DFT results

r²SCAN+rVV10 predicts that the reaction C6H9* + H2O → hexyne + OH* at a full inhibitor layer of 3-hexyne (bound by hexyne → C6H9* + ½ H2; 3.2 per nm²) on clean Ru(0001) (lateral cell area: 1.57 nm²) (remark: this method missed its lab check on layers' densities and losses; a higher saddle may lie on the way) has an activation barrier relative to the adsorbed state of 0.86 eV and an E_TS − E(separated reactants) of 0.47 eV.